compound  symmetry  case  theory  result
monoclinic PbMgBr4  #10  ultrathin sheet, 2-layer slab  r²SCAN+D3(BJ)  hole effective mass m_h* harmonically averaged over directions 0.818 mₑ
orthorhombic EuSeO3Cl  #62  gallium substitutional on selenium (Ga(Se)), site fraction 1/4  PBEsol  average DOS within approximately ±0.4 eV of the Fermi level 1.129 states/eV per atom; spin polarization P close to the Fermi level 96.79 %; total spin moment m_s of the cell 23 μ_B; maximum spin magnetic moment on a single atom 6.044 μ_B